silicon(100)–titanium disilicide interface, with segregated S
functional: r2SCAN
interface energy: 1.35 J/m²

copper(110)/1L h-BN junction
functional: r2SCAN+rVV10
unrelaxed work of separation: 0.441 J/m²
spacing: 2.919 Å
work function of the contact: 4.495 eV
change of vacuum level on adding the sheet: -1.016 eV

amorphous Si0.8Sr0.2O1.8 on a gallium nitride substrate
functional: r2SCAN with hybrid band edges
remark: a learned potential made the glass
hole barrier: 1.838 eV

β-Al0.5In0.25Ga1.25O3/β-Al0.75Ga1.25O3 on β-Ga2O3(001)
functional: a dielectric-dependent hybrid + SOC
electron barrier from the first layer into the second: 0.452 eV
theoretical first layer's gap: 5.159 eV
theoretical second layer's gap: 5.714 eV

film of rhombohedral Ba3W2O9(01-12) on silica(100) (I-42d)
functional: r2SCAN+rVV10 with HSE06 band edges
valence offset (film less substrate): 1.43 eV
conduction offset (film less substrate): -1.48 eV

O-terminated diamond(110)–Nb3Ga interface
functional: r2SCAN with HSE06 band edges
remark: this method failed its lab check
electron barrier: 3.23 eV
hole barrier: 2.07 eV

hexagonal Hf3Al3C5(0001)/trigonal lanthanum oxide (0001) interface
functional: r2SCAN+rVV10
shortest distance across: 1.83 Å
interface dipole: 1.30 eV

KTa0.75Nb0.25O3/potassium niobate heterojunction grown on SrTiO3(001)
functional: a dielectric-dependent hybrid + SOC
remark: this method failed a lab check: barrier for electrons
electron barrier from the first layer into the second: -0.427 eV

Ti(0001) on SnO2(110) (rutile structure)
functional: r2SCAN+rVV10 with HSE06 band edges
remark: the interface didn't stay intact
electron barrier: -0.40 eV

tetragonal lanthanum oxyfluoride (100)/orthorhombic bismuth sulfide (100) interface
functional: r2SCAN+rVV10
work of separation: 0.57 J/m²
shortest distance across: 2.34 Å
interface dipole: -1.54 eV

PbHf0.75Ti0.25O3/Ca0.5Pb0.5Sn0.5Ti0.5O3 heterojunction grown on Ca0.5Pb0.5Sn0.5Ti0.5O3(001)
functional: a dielectric-dependent hybrid + SOC
remark: this method failed a lab check: barrier for electrons
electron barrier from the first layer into the second: 0.728 eV

Al in place of Si at the interface of NiSi2(111) on Si(111), type B, 1.95×10¹⁴ per cm²
functional: HSE06
remark: an idealized interface; the same calculation in r2SCAN failed its lab check
segregation energy (from the interior of Si): -1.73 eV
segregation energy (from the interior of NiSi2): 0.51 eV
partition energy (inside NiSi2 less inside Si): -2.24 eV
shift of the electron barrier (doped less clean): 0.15 eV

hexagonal cobalt(0001)/orthorhombic ruthenium diphosphide (010) interface
functional: r2SCAN+rVV10 with HSE06 band edges
remark: this method failed a lab check: a barrier's change between two metals on one substrate
electron barrier: 0.04 eV
hole barrier: 1.01 eV

Bi3Zr on top of amorphous zirconia
functional: r2SCAN
remark: a learned potential made the glass; this method failed a lab check: effective work function on HfO₂
effective work function: 3.900 eV

tantalum pentoxide (110)/nickel(001) interface
functional: r2SCAN+rVV10
spacing: 1.92 Å

amorphous Al2O3 on GaSb
functional: r2SCAN with hybrid band edges
remark: a learned potential made the glass; this method failed its lab check
electron barrier: 2.362 eV
hole barrier: 4.372 eV